crystal, symmetry, case, theory, remark, vertical optical transition energy for hole ionization at q = +1 [eV]
monoclinic HfO2, P21/c, "Pd on Hf's site, net spin 1 μB at charge +1 and 0 μB at charge 0", HSE06, the host also self-traps holes; such energies were too low in their lab check, 1.54